{"compound": "CoNiAl2", "space_group": "P4/mmm", "method": "r²SCAN", "plasma frequency [eV]": 6.12, "v_F,rms [×10⁵ m/s]": 7.12, "ρ·λ [×10⁻¹⁶ Ω m²]": 9.69, "minimum unscreened plasma frequency [eV]": 5.56, "maximum plasma energy ħω_p [eV]": 6.37, "ρλ along the most favorable axis [×10⁻¹⁶ Ω m²]": 8.87}
{"compound": "Ca2ZnSbN", "space_group": "P4/mmm", "method": "HSE06", "calculated fundamental gap including spin–orbit effects [eV]": 0.00}
{"compound": "SmHS", "space_group": "P-6m2", "method": "r²SCAN", "Sm–H nearest-neighbor distance [angstrom]": 2.22, "Sm–S nearest-neighbor distance [angstrom]": 2.93}
{"compound": "Y2GeSi", "space_group": "Amm2", "method": "r²SCAN", "C44 [GPa]": 60.1, "C55 [GPa]": 46.5, "C66 [GPa]": 101}
{"compound": "CoMn2Ti3(PO4)6", "space_group": "P1", "method": "r2SCAN+U", "K/G": 2.23, "longitudinal sound velocity [km s⁻¹]": 7.92, "S-wave velocity V_S [km s⁻¹]": 4.20, "v_m [km s⁻¹]": 4.69, "Debye temperature [K]": 604, "minimum lattice contribution to the thermal conductivity [W/(m·K)]": 1.7}
{"compound": "Y4Rh3Ge", "space_group": "Pmm2", "method": "r²SCAN", "resistivity–mean free path product along the worst axis [×10⁻¹⁶ Ω m²]": 70.6}
{"compound": "Ba2Ag4GaSn3", "space_group": "P-4m2", "method": "r²SCAN", "mean Bader basin volume V_Bader of Ba [Å3]": 27.7, "mean Bader basin volume V_Bader of Ag [Å3]": 24.5, "mean Bader basin volume V_Bader of Ga [Å3]": 22.6, "mean Bader basin volume V_Bader of Sn [Å3]": 28.2}
{"compound": "Y2Ru5SnB2", "space_group": "P4/mbm", "method": "r²SCAN", "plasma frequency [eV]": 3.41, "v_F,rms [×10⁵ m/s]": 2.87, "ρ·λ [×10⁻¹⁶ Ω m²]": 14.8, "minimum unscreened plasma frequency [eV]": 2.58, "maximum plasma energy ħω_p [eV]": 4.65, "ρλ along the most favorable axis [×10⁻¹⁶ Ω m²]": 9.52}